First-principles data

Formula; Space group; Method; Formation enthalpy [eV/atom]
MgIn2GeN4; I-42m, no. 121; HSE06; -0.24
ordered Ba0.5Sr3.5MnTi3O12; Amm2, no. 38; r²SCAN+U; -3.22
strontium selenogallate; Cccm, no. 66; r2SCAN; -1.23
MnIrAl2; P4/mmm, no. 123; r2SCAN; -0.65
Mg2HgS3; Fdd2, no. 43; r²SCAN+rVV10; -1.16
Co3Ga; Fm-3m; r2SCAN; -0.08
Mn5FeCo6; Cmmm; r2SCAN; -0.14
ErBiO3; R3c, no. 161; HSE06; -2.40